Calculated properties

We ran r2SCAN on a V_O-Hf_Si pair in quartz (silica) (P3221, no. 154) (charge 0) (remark: the vacancy's electrons may be shared out unevenly) and found that its net Bader charge of one silicon atom located 2.1 Å from the centre of the defect is 1.99 e, its average partial charge from Bader analysis of 2 oxygen atoms 2.2 Å away from the defect center is -1.42 e, its net Bader charge of one oxygen atom located 2.3 Å from the centre of the defect is -1.43 e, its net Bader charge of one oxygen atom located 3.0 Å from the centre of the defect is -1.62 e, its net Bader charge of one oxygen atom located 3.2 Å from the centre of the defect is -1.62 e and its average partial charge from Bader analysis of 2 oxygen atoms 3.3 Å away from the defect center is -1.62 e.

When the reaction [C5H7O2]* + HfI4 → I* + [C5H7O2]HfI3* at a full inhibitor layer of acetylacetone (enol) (bound by Hacac + OH* → C5H7O2* + H2O; 3.3 per nm²), less one molecule per cell, on amorphous HfO2 with 6.7 OH per nm² (1.19 nm² cell) is calculated with ωB97M-V//r²SCAN+rVV10 (remark: not checked against measurements; from a constrained structure, not a true saddle; one patch of a glass that a learned potential made; the constraint may raise the top), the saddle-point energy relative to the isolated reactants is 0.48 eV and the ΔE‡ (from the adsorbed state) is 2.36 eV.

When a Sn_In-Li_Zn pair in monoclinic IGZO (P2/m, no. 10) (with its cations ordered, in its lowest form at each charge) is calculated with DD-r²SCAN (remark: the pair may not be bound; the supercell may bias an open shell's anisotropy; not checked against measurements), the dE_f/dε_∥ ((001) biaxial strain, tension positive, charge state +2, EF = E_VBM) is 163 meV/% and the linear coefficient of E_f(ε) for uniaxial stress in the [100] direction, ε > 0 in tension, charge state +2, εF at the VBM is 28 meV/%.

We ran PBE0-D3(BJ)//ωB97X-D3(BJ) on gaseous VO⁻ (triplet, anion of: vanadium monoxide) (remark: the singlet is spin-contaminated, so the true gap is probably about twice this) and found that its relative electronic energy of the singlet (triplet = 0) is 0.38 eV.